DFT results

r2SCAN predicts that LaScSi3 (space group Cmcm) has a V/N of 20.2 Å³ per atom.